The (201) surface of Ga3AsTe2Se [Cm] was studied in r²SCAN+rVV10, where its surface energy per unit area equals 0.59 J/m².

S3 Sn4 Te1 [Pm, #6] was studied in r2SCAN, where its shear modulus G equals 16 GPa and its Young's modulus E equals 40 GPa.

niobium indium carbide MAX phase was studied in r2SCAN, where its electron-phonon resistivity at 300 K along the direction of highest conductivity equals 20.02 μΩ-cm.

Within r²SCAN+rVV10, the (310) surface of In5Bi2Te [I4/mcm] is found to have a surface energy per unit area of 0.43 J/m².

polar orthorhombic zirconium(IV) oxide was studied in an optimally tuned hybrid with spin-orbit coupling, where its calculated E_gap equals 5.95 eV. In the lab, ZrO2 (phase not stated) shows a band gap of 5.8 eV (indirect).

As1 Au3 Sr2 [Fmmm, #69] was studied in r²SCAN+rVV10, where its heat of formation equals -0.86 eV atom⁻¹.

Ge2 Ti3 [P4/mbm, #127] was studied in PBEsol, where its V/N equals 15.6 Å³ per atom.

wurtzite-kesterite Ag2ZnSiS4 was studied in r²SCAN+rVV10, where its highest principal lattice thermal conductivity (LTC) at 300 K from an r2SCAN phonon BTE calculation equals 0.60 W/m·K.